First-principles data

## CdSbS2Br [C2/m]
r²SCAN results
elastic stiffness constant C11: 52.0 GPa
elastic stiffness constant C12: 25.7 GPa
elastic stiffness constant C13: 16.4 GPa
elastic stiffness constant C22: 87.3 GPa
elastic stiffness constant C23: 25.0 GPa
elastic stiffness constant C33: 41.0 GPa

## NbCo2Ru [P4/mmm]
r²SCAN results
elastic stiffness constant C11: 306 GPa
elastic stiffness constant C12: 164 GPa
elastic stiffness constant C13: 158 GPa
elastic stiffness constant C33: 319 GPa
elastic stiffness constant C44: 167 GPa
elastic stiffness constant C66: 133 GPa

## C12H6N2O4Pb [Pmn21]
r²SCAN+rVV10 results
elastic stiffness constant C44: 11.3 GPa
elastic stiffness constant C55: 16.7 GPa
elastic stiffness constant C66: 2.7 GPa

## SrZn2Ga2 [I4/mmm]
r²SCAN results
elastic stiffness constant C11: 108 GPa
elastic stiffness constant C12: 15.8 GPa
elastic stiffness constant C13: 45.7 GPa
elastic stiffness constant C33: 96.5 GPa
elastic stiffness constant C44: 40.4 GPa
elastic stiffness constant C66: 33.1 GPa

## TiPd4Al [C2/m]
r²SCAN results
elastic stiffness constant C44: 74.4 GPa
elastic stiffness constant C55: 54.5 GPa
elastic stiffness constant C66: 81.4 GPa
elastic stiffness constant C15: -29.6 GPa
elastic stiffness constant C25: -7.9 GPa
elastic stiffness constant C35: 27.6 GPa

## Hg3AsS4Cl [P63mc]
r²SCAN results
elastic stiffness constant C11: 75.8 GPa
elastic stiffness constant C12: 32.0 GPa
elastic stiffness constant C13: 16.6 GPa
elastic stiffness constant C33: 22.9 GPa
elastic stiffness constant C44: 10.2 GPa

## MnNbS5 [P21/m]
r²SCAN+rVV10 results
elastic stiffness constant C11: 51.8 GPa
elastic stiffness constant C12: 21.2 GPa
elastic stiffness constant C13: 13.3 GPa
elastic stiffness constant C22: 153 GPa
elastic stiffness constant C23: 8.5 GPa
elastic stiffness constant C33: 68.3 GPa

## Y2Ag2SeS3 [Cm]
r²SCAN results
elastic stiffness constant C46: -1.1 GPa

## CsBi5S8 [C2/m]
r²SCAN+rVV10 results
elastic stiffness constant C46: 7.6 GPa

## La13Zn2 [P-1]
r²SCAN results
elastic stiffness constant C45: 0.5 GPa
elastic stiffness constant C46: 0.6 GPa
elastic stiffness constant C56: -0.1 GPa

## La2CoAl4Ge2 [I4/mmm]
r²SCAN results
elastic stiffness constant C11: 173 GPa
elastic stiffness constant C12: 43.3 GPa
elastic stiffness constant C13: 39.3 GPa
elastic stiffness constant C33: 160 GPa
elastic stiffness constant C44: 49.9 GPa
elastic stiffness constant C66: 70.0 GPa

## CaScAu4Zn2 [R-3m]
r²SCAN results
elastic stiffness constant C11: 142 GPa
elastic stiffness constant C12: 83.5 GPa
elastic stiffness constant C13: 58.2 GPa
elastic stiffness constant C33: 65.9 GPa
elastic stiffness constant C44: 28.9 GPa
elastic stiffness constant C14: -16.4 GPa

## Ta3W [Cmcm]
r²SCAN results
elastic stiffness constant C11: 325 GPa
elastic stiffness constant C12: 167 GPa
elastic stiffness constant C13: 186 GPa
elastic stiffness constant C22: 327 GPa
elastic stiffness constant C23: 181 GPa
elastic stiffness constant C33: 329 GPa

## KCdAsO4 [R-3]
r²SCAN results
elastic stiffness constant C15: 0.2 GPa

## CuC3N3H4Cl [P-1]
r²SCAN+rVV10 results
elastic stiffness constant C44: 9.9 GPa
elastic stiffness constant C55: 31.5 GPa
elastic stiffness constant C66: 13.8 GPa
elastic stiffness constant C14: 5.6 GPa
elastic stiffness constant C15: 41.4 GPa
elastic stiffness constant C16: 10.6 GPa

## Zr3NiN [Cmcm]
r²SCAN results
elastic stiffness constant C11: 310 GPa
elastic stiffness constant C12: 112 GPa
elastic stiffness constant C13: 102 GPa
elastic stiffness constant C22: 259 GPa
elastic stiffness constant C23: 99.0 GPa
elastic stiffness constant C33: 290 GPa

## BiTeSe [C2/m]
r²SCAN+rVV10 results
remark: elastically unstable
elastic stiffness constant C44: -2.8 GPa
elastic stiffness constant C55: 6.1 GPa
elastic stiffness constant C66: 2.0 GPa
elastic stiffness constant C15: 5.9 GPa
elastic stiffness constant C25: 3.5 GPa
elastic stiffness constant C35: -9.0 GPa

## In2Nb6VCl18 [R-3]
r²SCAN+U results
elastic stiffness constant C11: 46.4 GPa
elastic stiffness constant C12: 24.2 GPa
elastic stiffness constant C13: 19.6 GPa
elastic stiffness constant C33: 66.9 GPa
elastic stiffness constant C44: 21.2 GPa
elastic stiffness constant C14: -3.2 GPa

## CuAg4Au4 [I4/mmm]
r²SCAN results
elastic stiffness constant C11: 178 GPa
elastic stiffness constant C12: 95.2 GPa
elastic stiffness constant C13: 119 GPa
elastic stiffness constant C33: 148 GPa
elastic stiffness constant C44: 42.3 GPa
elastic stiffness constant C66: 17.0 GPa

## ZrPtSi3 [P2/m]
r²SCAN results
elastic stiffness constant C46: 3.5 GPa

## Gd3(BO3)2F3 [C2/c]
r²SCAN results
elastic stiffness constant C46: 1.2 GPa

## Sc6ZrAl [Cmmm]
r²SCAN results
elastic stiffness constant C11: 67.6 GPa
elastic stiffness constant C12: 56.2 GPa
elastic stiffness constant C13: 59.1 GPa
elastic stiffness constant C22: 101 GPa
elastic stiffness constant C23: 26.9 GPa
elastic stiffness constant C33: 107 GPa

## AgGa5 [Cmmm]
r²SCAN results
remark: elastically unstable
elastic stiffness constant C11: 80.7 GPa
elastic stiffness constant C12: 65.9 GPa
elastic stiffness constant C13: 62.6 GPa
elastic stiffness constant C22: 81.5 GPa
elastic stiffness constant C23: 55.3 GPa
elastic stiffness constant C33: 80.1 GPa

## Ca2N2S [C2/c]
r²SCAN results
elastic stiffness constant C11: 103 GPa
elastic stiffness constant C12: 45.1 GPa
elastic stiffness constant C13: 53.3 GPa
elastic stiffness constant C22: 101 GPa
elastic stiffness constant C23: 41.3 GPa
elastic stiffness constant C33: 93.5 GPa

## BaSr3Co4O12 [P1]
r²SCAN+U results
elastic stiffness constant C45: 0.1 GPa
elastic stiffness constant C46: -1.0 GPa
elastic stiffness constant C56: 0.6 GPa

## Nb2WFe [P4/mmm]
r²SCAN results
elastic stiffness constant C11: 319 GPa
elastic stiffness constant C12: 141 GPa
elastic stiffness constant C13: 133 GPa
elastic stiffness constant C33: 323 GPa
elastic stiffness constant C44: 52.2 GPa
elastic stiffness constant C66: 42.0 GPa

## α-Bi2Ti4O11
r²SCAN results
elastic stiffness constant C11: 208 GPa
elastic stiffness constant C12: 90.2 GPa
elastic stiffness constant C13: 71.7 GPa
elastic stiffness constant C22: 254 GPa
elastic stiffness constant C23: 84.0 GPa
elastic stiffness constant C33: 191 GPa

## Sr3Al3Ge2 [Cmcm]
r²SCAN results
elastic stiffness constant C11: 101 GPa
elastic stiffness constant C12: 24.3 GPa
elastic stiffness constant C13: 25.7 GPa
elastic stiffness constant C22: 76.2 GPa
elastic stiffness constant C23: 25.0 GPa
elastic stiffness constant C33: 78.5 GPa

## CaY4Se5 [R-3m]
r²SCAN results
elastic stiffness constant C11: 119 GPa
elastic stiffness constant C12: 45.7 GPa
elastic stiffness constant C13: 57.4 GPa
elastic stiffness constant C33: 111 GPa
elastic stiffness constant C44: 59.7 GPa
elastic stiffness constant C14: 28.4 GPa

## Mg4Ir2In5 [P2/m]
r²SCAN results
elastic stiffness constant C44: 23.7 GPa
elastic stiffness constant C55: 23.6 GPa
elastic stiffness constant C66: 16.5 GPa
elastic stiffness constant C15: -10.9 GPa
elastic stiffness constant C25: 7.7 GPa
elastic stiffness constant C35: -2.9 GPa

## LaPdAuZn [R3m]
r²SCAN results
elastic stiffness constant C11: 140 GPa
elastic stiffness constant C12: 73.0 GPa
elastic stiffness constant C13: 65.9 GPa
elastic stiffness constant C33: 109 GPa
elastic stiffness constant C44: 27.5 GPa
elastic stiffness constant C14: 2.1 GPa

## NaGe3P3 [Pmc21]
r²SCAN results
elastic stiffness constant C44: 11.1 GPa
elastic stiffness constant C55: 32.6 GPa
elastic stiffness constant C66: 13.0 GPa